Simulation summary

Ga1 O2 Tl1 [P-1, #2] by DFT-r2SCAN → B_0 46 GPa
Ge1 S2 Sc4 [Cmcm, #63] by DFT-r2SCAN → ρ 3.87 g/cc, decomposition energy ΔE_d (compound minus competing phases) 27 meV per atom, atomization energy per atom 5.24 eV/atom, N(E_F) 0.65 per eV per atom